Computed values

r2SCAN shifted to the HSE06 gap run on LiLa4AlO8 [Cmmm] finished: n∞ = 2.06, high-frequency dielectric constant = 4.25, refractive index at 589 nm = 2.10, birefringence Δn at long wavelengths = 0.076, Δn(589 nm) = 0.079, Abbe number = 39
r²SCAN run on Sr2CoCuN [P4/mmm, no. 123] finished: color coordinate L* = 72, a* value = -4, colour coordinate b* = 0.00, chroma C* = 4
r2SCAN with spin–orbit coupling run on TlInMo2O8 [Pnma, no. 62] finished: valence-band spin splitting = 0.00 meV, linear-in-k valence-band spin-splitting parameter = 0.00 eV Å, conduction band spin-splitting energy = 0.00 meV, linear spin-splitting coefficient of the conduction band = 0.00 eV Å
r2SCAN+U run on CaLaMnCrO6 [Pc, no. 7] finished: La NQCC (absolute value) = 46.6 MHz, highest ν_NQR(La) = 9.58 MHz, electric field gradient Vzz at Mn = -0.159 ×10²¹ V/m², electric field gradient asymmetry η at the manganese nucleus = 0.83, Mn NQCC (absolute value) = 1.27 MHz, highest ν_NQR(Mn) = 0.346 MHz